Computed values

1. Ta3AsP2 [P-6m2]: HISS theoretical E_g 0.0 eV
2. Au3Cu7 [C2/m]: DFT-HSE06 theoretical E_g 0.0 eV
3. tetragonal Fr₂PoCl₄Br₂ [I4/mmm]: DFT-PBEsol theoretical E_g 2.8 eV
4. monoclinic Bi₂STeI₂ [Pm], two-dimensional (2D) nanosheet, 1-layer-thick film: evGW0@PBEsol theoretical E_g 2.7 eV